PBEsol on rescaled r²SCAN geometries gives a freestanding 1.1-nm-thick (100)-oriented thin film of cobalt monosilicide [P2₁3, no. 198] (20 atomic layers, both surfaces ending in Co/Si, truncated 0.87 Å above the next Co/Si layer, ordered top-side Cl adsorbate layer, 5.2 × 10¹⁴ atoms/cm²) (remark: not checked against measurements) an E_ads per Cl atom (vs. ½ Cl₂, negative = exothermic, ZPE excluded) of -1.98 eV.